Computed values

* PdCu4Zn5 (space group P4/mmm): r²SCAN density of states within about 0.2 eV of the Fermi level 0.278 states/eV per atom
* La3IrNi2Zn3 (space group P-62m), (10-10) slab, t_film = 12.3 Å: PBEsol density of states within about 0.2 eV of the Fermi level 0.726 states/eV per atom
* Mg3TiNi4 (space group P4/mmm), (110) slab, t_film = 10.5 Å: HSE06 density of states within about 0.2 eV of the Fermi level 0.446 states/eV per atom
* Ta2VC2 (space group R-3m), (11-20) slab, t_film = 6.1 Å: r²SCAN density of states within about 0.2 eV of the Fermi level 0.696 states/eV per atom
* VMoN2 (space group P-6m2), (11-20) slab, t_film = 7.0 Å: HSE12s density of states within about 0.2 eV of the Fermi level 0.283 states/eV per atom
* Mn2Co2SiGe (space group P-6m2): r²SCAN density of states within about 0.2 eV of the Fermi level 0.654 states/eV per atom, spin polarisation near the Fermi level -17.33 %, largest spin moment on one atom 3.123 μB
* MoNiB2 (space group P21/m): PBEsol density of states within about 0.2 eV of the Fermi level 0.258 states/eV per atom
* Ti2NiZn5 (space group I4/mmm): r²SCAN density of states within about 0.2 eV of the Fermi level 0.658 states/eV per atom, shear modulus (Hill average) 49.09 GPa, Young's modulus (Hill average) 130.2 GPa, elastic constant C11 174.3 GPa, elastic constant C12 82.08 GPa, elastic constant C13 114.0 GPa